| Formula | Symmetry | System | Functional | d_min(He-N) [Å] | Distance from He to the nearest ideal Al lattice site (vacant) [Å] |
|---|---|---|---|---|---|
| TiAlN2 | I41/amd | He bound to the Ti vacancy, He with 6 NN N, one host atom moved: Al_Al → Al_Ti | r2SCAN | 2.17 | 0.01 |